DFT results

Task: estimate the r²SCAN with spin–orbit coupling result for InGeO₃ (C2/c).
Answer: valence-band spin splitting Δv 0.00 meV, k-linear spin-splitting coefficient of the valence band 0.00 eV Å, conduction-band spin splitting Δc 0.00 meV and CB spin-splitting coefficient α 0.00 eV Å

Task: estimate the r²SCAN with spin–orbit coupling result for Ba₂ThO₄ (Pbam).
Answer: valence-band spin splitting Δv 0.00 meV, k-linear spin-splitting coefficient of the valence band 0.00 eV Å, conduction-band spin splitting Δc 0.00 meV and CB spin-splitting coefficient α 0.00 eV Å

Task: estimate the r²SCAN with spin–orbit coupling result for C₁₈H₂₀O₈P₂Pb (C2).
Answer: valence-band spin splitting Δv 0.00 meV and conduction-band spin splitting Δc 2 meV

Task: estimate the r²SCAN with spin–orbit coupling result for LaYO₂Te (I4mm).
Answer: valence-band spin splitting Δv 0.00 meV, conduction-band spin splitting Δc 11 meV and CB spin-splitting coefficient α 0.15 eV Å

Task: estimate the r²SCAN with spin–orbit coupling result for RbLiSrCl4 (P21/m).
Answer: valence-band spin splitting Δv 0.00 meV, k-linear spin-splitting coefficient of the valence band 0.00 eV Å, conduction-band spin splitting Δc 0.00 meV and CB spin-splitting coefficient α 0.00 eV Å

Q: What does r²SCAN with spin–orbit coupling give for Ca3NBr3 (P21/m)?
A: The valence-band spin splitting Δv is 0.00 meV, the k-linear spin-splitting coefficient of the valence band is 0.00 eV Å, the conduction-band spin splitting Δc is 0.00 meV and the CB spin-splitting coefficient α is 0.00 eV Å.

Task: estimate the r²SCAN with spin–orbit coupling result for Rb₂KAt₃ (P3̄m1).
Answer: valence-band spin splitting Δv 0.00 meV, k-linear spin-splitting coefficient of the valence band 0.00 eV Å, conduction-band spin splitting Δc 0.00 meV and CB spin-splitting coefficient α 0.00 eV Å

Q: What does r²SCAN with spin–orbit coupling give for Ca₃Zr₃WN₈ (R3̄m)?
A: The valence-band spin splitting Δv is 0.00 meV, the k-linear spin-splitting coefficient of the valence band is 0.00 eV Å, the conduction-band spin splitting Δc is 0.00 meV and the CB spin-splitting coefficient α is 0.00 eV Å.

Q: What does r²SCAN with spin–orbit coupling give for C13H10N2O6S (P-1)?
A: The valence-band spin splitting Δv is 0.00 meV, the k-linear spin-splitting coefficient of the valence band is 0.00 eV Å, the conduction-band spin splitting Δc is 0.00 meV and the CB spin-splitting coefficient α is 0.00 eV Å.

Task: estimate the r²SCAN with spin–orbit coupling result for TlSb4F13 (I-4).
Answer: valence-band spin splitting Δv 0.00 meV, conduction-band spin splitting Δc 0.00 meV and CB spin-splitting coefficient α 0.13 eV Å

Task: estimate the r²SCAN with spin–orbit coupling result for HgIF (P2₁/m).
Answer: valence-band spin splitting Δv 0.00 meV, k-linear spin-splitting coefficient of the valence band 0.00 eV Å, conduction-band spin splitting Δc 0.00 meV and CB spin-splitting coefficient α 0.00 eV Å

Q: What does r²SCAN with spin–orbit coupling give for Li2SiF6 (P42/mnm)?
A: The valence-band spin splitting Δv is 0.00 meV, the k-linear spin-splitting coefficient of the valence band is 0.00 eV Å, the conduction-band spin splitting Δc is 0.00 meV and the CB spin-splitting coefficient α is 0.00 eV Å.

Q: What does r²SCAN with spin–orbit coupling give for AgHfF₅ (Immm)?
A: The valence-band spin splitting Δv is 0.00 meV, the k-linear spin-splitting coefficient of the valence band is 0.00 eV Å, the conduction-band spin splitting Δc is 0.00 meV and the CB spin-splitting coefficient α is 0.00 eV Å.

Task: estimate the r²SCAN with spin–orbit coupling result for Cs₃SnGe₂Cl₉ (P3̄m1).
Answer: valence-band spin splitting Δv 0.00 meV, k-linear spin-splitting coefficient of the valence band 0.00 eV Å, conduction-band split-off energy 0.32 eV, conduction-band spin splitting Δc 0.00 meV and CB spin-splitting coefficient α 0.00 eV Å

Q: What does r²SCAN with spin–orbit coupling give for MoCr2Si6 (C222)?
A: The valence-band spin splitting Δv is 0.00 meV, the conduction-band spin splitting Δc is 0.00 meV and the CB spin-splitting coefficient α is 0.06 eV Å.

Task: estimate the r²SCAN with spin–orbit coupling result for Ba₂ScPaO₆ (Fm3̄m).
Answer: valence-band spin splitting Δv 0.00 meV, k-linear spin-splitting coefficient of the valence band 0.00 eV Å, conduction-band spin splitting Δc 0.00 meV and CB spin-splitting coefficient α 0.00 eV Å

Task: estimate the r²SCAN with spin–orbit coupling result for RbNa8Ga3P6 (Pnma).
Answer: valence-band spin splitting Δv 0.00 meV, k-linear spin-splitting coefficient of the valence band 0.00 eV Å, conduction-band spin splitting Δc 0.00 meV and CB spin-splitting coefficient α 0.00 eV Å

Task: estimate the r²SCAN with spin–orbit coupling result for Tl₂(HF₂)₂F (P1̄).
Answer: valence-band spin splitting Δv 0.00 meV, k-linear spin-splitting coefficient of the valence band 0.00 eV Å, conduction-band spin splitting Δc 0.00 meV and CB spin-splitting coefficient α 0.00 eV Å

Task: estimate the r²SCAN with spin–orbit coupling result for barium tartrate (P2₁/c).
Answer: valence-band spin splitting Δv 0.00 meV, k-linear spin-splitting coefficient of the valence band 0.00 eV Å, conduction-band spin splitting Δc 0.00 meV and CB spin-splitting coefficient α 0.00 eV Å

Task: estimate the r²SCAN with spin–orbit coupling result for C₁₁H₁₄N₄ (P1̄).
Answer: valence-band spin splitting Δv 0.00 meV, k-linear spin-splitting coefficient of the valence band 0.00 eV Å, conduction-band spin splitting Δc 0.00 meV and CB spin-splitting coefficient α 0.00 eV Å

Task: estimate the r²SCAN with spin–orbit coupling result for FrBaTaS₄ (P2₁/m).
Answer: valence-band spin splitting Δv 0.00 meV, k-linear spin-splitting coefficient of the valence band 0.00 eV Å, conduction-band spin splitting Δc 0.00 meV and CB spin-splitting coefficient α 0.00 eV Å

Task: estimate the r²SCAN with spin–orbit coupling result for Sr7V4Te12O41 (P-1).
Answer: valence-band spin splitting Δv 0.00 meV, k-linear spin-splitting coefficient of the valence band 0.00 eV Å, conduction-band spin splitting Δc 0.00 meV and CB spin-splitting coefficient α 0.00 eV Å

Task: estimate the r²SCAN with spin–orbit coupling result for Li₃TlTiS₄ (P4̄3m).
Answer: valence-band spin splitting Δv 0.00 meV, conduction-band spin splitting Δc 150 meV and CB spin-splitting coefficient α 0.67 eV Å

Task: estimate the r²SCAN with spin–orbit coupling result for RbAcTiO₄ (P2₁/m).
Answer: valence-band spin splitting Δv 0.00 meV, k-linear spin-splitting coefficient of the valence band 0.00 eV Å, conduction-band spin splitting Δc 0.00 meV and CB spin-splitting coefficient α 0.00 eV Å

Q: What does r²SCAN with spin–orbit coupling give for K₂Li₄UO₆ (P3̄m1)?
A: The valence-band spin splitting Δv is 0.00 meV, the k-linear spin-splitting coefficient of the valence band is 0.00 eV Å, the conduction-band spin splitting Δc is 0.00 meV and the CB spin-splitting coefficient α is 0.00 eV Å.

Q: What does r²SCAN with spin–orbit coupling give for LiTl2TaS4 (C2)?
A: The valence-band spin splitting Δv is 0.00 meV, the k-linear spin-splitting coefficient of the valence band is 0.05 eV Å and the conduction-band spin splitting Δc is 93 meV.

Task: estimate the r²SCAN with spin–orbit coupling result for Rb₃Y₂ScO₆ (C2/m).
Answer: valence-band spin splitting Δv 0.00 meV, k-linear spin-splitting coefficient of the valence band 0.00 eV Å, conduction-band spin splitting Δc 0.00 meV and CB spin-splitting coefficient α 0.00 eV Å

Q: What does r²SCAN with spin–orbit coupling give for NaH₂PO₄·2H₂O (P2₁2₁2₁)?
A: The valence-band spin splitting Δv is 0.00 meV and the conduction-band spin splitting Δc is 0.00 meV.

Task: estimate the r²SCAN with spin–orbit coupling result for C₂H₇NO₂S (P2₁/c).
Answer: valence-band spin splitting Δv 0.00 meV, k-linear spin-splitting coefficient of the valence band 0.00 eV Å, conduction-band spin splitting Δc 0.00 meV and CB spin-splitting coefficient α 0.00 eV Å

Task: estimate the r²SCAN with spin–orbit coupling result for (NH4)2MoS4 (Pnma).
Answer: valence-band spin splitting Δv 0.00 meV, k-linear spin-splitting coefficient of the valence band 0.00 eV Å, conduction-band spin splitting Δc 0.00 meV and CB spin-splitting coefficient α 0.00 eV Å

Q: What does r²SCAN with spin–orbit coupling give for KAgY₂Br₈ (P2/m)?
A: The valence-band spin splitting Δv is 0.00 meV, the k-linear spin-splitting coefficient of the valence band is 0.00 eV Å, the conduction-band spin splitting Δc is 0.00 meV and the CB spin-splitting coefficient α is 0.00 eV Å.

Q: What does r²SCAN with spin–orbit coupling give for Rb₂NbO₃F (I4mm)?
A: The valence-band spin splitting Δv is 0.00 meV and the conduction-band spin splitting Δc is 0.00 meV.